Simulation summary

formula; space group; theory; antiferromagnetic ordering temperature [K]; molecular-field ordering temperature [K]; θ_CW [K]; magnon bandwidth [meV]; maximum magnon velocity [km s⁻¹]; minimum spin-wave velocity [km s⁻¹]
TiVCr; I4mm; r2SCAN meta-GGA; 879; 1450; -2260; 522; 120; 100